Simulation summary

According to PBE+D3(BJ), BaCd2Sb2 in No. 164 has a heat of formation of -0.52 eV atom⁻¹. According to vdW-DF, Li2InBiS4 in C2/m has a heat of formation of -0.96 eV atom⁻¹. At the GGA-PBEsol level, ordered In0.5GaAl0.5O3 in No. 146 (remark: doubtful: it includes the strain energy of another functional's geometry) shows a heat of formation of -2.12 eV atom⁻¹. At the PET-OMat-S (machine-learned potential) level, Mg2CoRhNi4C2 in No. 139 shows a heat of formation of -0.18 eV atom⁻¹. At the revTPSS level, HfSiCSn in No. 25 (remark: doubtful: it includes the strain energy of another functional's geometry) shows a heat of formation of 0.34 eV atom⁻¹. At the LDA level, YAlO3 in Imma (remark: doubtful: it includes the strain energy of another functional's geometry) shows a heat of formation of -3.73 eV atom⁻¹. As measured, YAlO3 (perovskite, Pnma) has a formation enthalpy of -1813.4 kJ/mol (298 K). At the r²SCAN level, InTaSe4 in No. 187 (remark: doubtful: it includes the strain energy of another functional's geometry) shows a heat of formation of -0.52 eV atom⁻¹. At the MACE-MPA-0 (machine-learned potential) level, CdZn3O4 in P-4m2 shows a heat of formation of -1.45 eV atom⁻¹. According to rVV10, Pb2CoZnO4 in No. 123 has a heat of formation of -1.02 eV atom⁻¹. At the GGA-PBE level, Fe4P in No. 221 (remark: doubtful) shows a heat of formation of 0.45 eV atom⁻¹. According to SevenNet-0 (machine-learned potential), RuCoSn2 in No. 4 has a heat of formation of -0.03 eV atom⁻¹. According to PBE+U, BaSr2V2O6 in No. 12 has a heat of formation of -2.81 eV atom⁻¹. At the LDA level, ZrVWC2 in No. 160 (remark: doubtful: it includes the strain energy of another functional's geometry) shows a heat of formation of -0.46 eV atom⁻¹. At the LDA level, CoNi2Pd in P3m1 (remark: doubtful: it includes the strain energy of another functional's geometry) shows a heat of formation of 0.11 eV atom⁻¹. At the GGA-PBEsol level, SnSiO4 in C2221 (remark: doubtful: it includes the strain energy of another functional's geometry) shows a heat of formation of -2.12 eV atom⁻¹. At the rev-vdW-DF2 level, NbSn4S8Se2 in No. 156 shows a heat of formation of -0.57 eV atom⁻¹. At the r2SCAN+D3(BJ) level, Al4N3As in P3m1 (remark: doubtful: the cell may not be fully relaxed) shows a heat of formation of -0.78 eV atom⁻¹. At the revPBE level, ordered Sc0.5Al0.5N in No. 166 (remark: doubtful: it includes the strain energy of another functional's geometry) shows a heat of formation of -1.33 eV atom⁻¹. At the GGA-PBE level, ordered Mg0.5Cd0.25Zn0.25O in No. 123 shows a heat of formation of -1.83 eV atom⁻¹. According to optB86b-vdW, ordered In0.625Al0.25Ga0.125S in No. 5 (remark: doubtful: it includes the strain energy of another functional's geometry) has a heat of formation of -0.74 eV atom⁻¹. According to r2SCAN+D3(BJ), InB7P8 in No. 25 has a heat of formation of 0.11 eV atom⁻¹. According to GGA-PBEsol, MgCu3S2Se2 in No. 156 has a heat of formation of -0.42 eV atom⁻¹. According to MACE-MPA-0 (machine-learned potential), Be2TaVC2 in No. 187 has a heat of formation of -0.29 eV atom⁻¹. At the SevenNet-0 (machine-learned potential) level, W2NbC3 in No. 164 (remark: doubtful: it relaxed to a cell whose proportions differ from the given one's by over 8%) shows a heat of formation of -0.09 eV atom⁻¹. According to r2SCAN+D3(BJ)-ATM, Ga2PAs in Pmn21 has a heat of formation of -0.48 eV atom⁻¹. According to MACE-MPA-0 (machine-learned potential), Hf4CdAlC2 in No. 187 has a heat of formation of -0.68 eV atom⁻¹. According to SevenNet-l3i5 (machine-learned potential), AgGaO2 in No. 156 has a heat of formation of -0.94 eV atom⁻¹. At the MACE-MPA-0 (machine-learned potential) level, ordered In0.6Ga0.4P0.4As0.6 in No. 160 shows a heat of formation of -0.27 eV atom⁻¹. According to LDA, Co2CuAl2 in I4/mmm (remark: doubtful: it includes the strain energy of another functional's geometry) has a heat of formation of -0.24 eV atom⁻¹. At the GGA-PBE level, MgZnTe2 in P3m1 shows a heat of formation of -0.65 eV atom⁻¹. According to GGA-PBE, BaSrCrBiO6 in No. 216 has a heat of formation of -2.00 eV atom⁻¹. According to GGA-PBEsol, LuTlSe2 in No. 166 has a heat of formation of -1.30 eV atom⁻¹.